Simulation summary

crystal, symmetry, case, method, remark, result
AlBaCu2, "C2/m, #12", -, PET-OMat-S (machine-learned potential), -, bulk modulus 46 GPa
Fe2Ge, -, "(110)-oriented film, about 11 Å thick, with Co for the outermost Fe", DFT (LDA), -, net magnetization 1.22 μB/atom
MgO3Zn2, "C2221, #20", "(110)-oriented surface, 8.6 Å film", DFT-HSE06, -, surface energy 1.85 J m-2
BiGaHf2Pt2, "I-42d, #122", "(110)-oriented surface, 4.5 Å film", WC, doubtful: it includes the strain energy of another functional's geometry, surface energy 1.68 J m-2